According to DFT-r2SCAN, rhombohedral Ca₂LaCu₂Al₇ (space group R3̄m) has a field gradient Vzz (Ca) of -0.39 ×10²¹ V/m², a field gradient's asymmetry (Ca) of 0.00, a quadrupole coupling size (Ca) of 0.385 MHz, a highest NQR line (Ca) of 0.082 MHz, a field gradient Vzz (La) of 9.02 ×10²¹ V/m² and a field gradient's asymmetry (La) of 0.00.
According to DFT-r2SCAN, orthorhombic Sc₂PtS (space group Cmcm) has a field gradient Vzz (S) of 1.61 ×10²¹ V/m², a field gradient's asymmetry (S) of 0.70, a quadrupole coupling size (S) of 2.71 MHz and a highest NQR line (S) of 1.46 MHz.